When an O atom (bonded to 2 In, 1 Ga and 1 Zn; 3.01 Å from the defect) at an O vacancy holding one H (charge -1; as H on metal; the missing O was bonded to 3 In and 1 Ga; nearest metals In at 2.1 Å, In at 2.3 Å, Ga at 2.4 Å, In at 2.6 Å and Ga at 3.7 Å) in amorphous InGaZnO<sub>4</sub> is calculated with LAK on r²SCAN geometries (remark: such values missed their lab check; a learned potential made the glass; metals trap two of the electrons, and in HSE06 such forms are almost never as stable as charge +1), the ¹⁷O NMR quadrupolar coupling parameter C_Q is -1.47 MHz.